compound & symmetry & system & method & remark & ¹⁷O isotropic hyperfine coupling constant [MHz] & ¹⁷O anisotropic HFCC A$_{aniso}$ (A∥ = A$_{iso}$ + 2A_aniso) [MHz] \\
\hline
alpha-quartz SiO$_2$ & P3$_2$21 & Ge dopant on a Si site neighboring a F dopant on an O site, charge 0, spin 1/2, about C1 symmetry, nucleus: O with 1 Si at 1.60 Å and 1 Ge at 1.75 Å, 1.75 Å from the atom with the most spin & r2SCAN on HSE06 geometries & in a test radical the isotropic part was over 25% off the all-electron value & -82.5 & -18.2 \\
monoclinic HfO$_2$ & P2$_1$/c & Cu interstitial, charge 0, spin 1/2, about C1 symmetry, nucleus: O with 1 Cu at 1.96 Å and 3 Hf at 2.11 to 2.16 Å, 1.96 Å from the atom with the most spin & r2SCAN on HSE06 geometries & this charge is never the stable one; in a test radical the isotropic part was over 25% off the all-electron value & -32.6 & -11.6 \\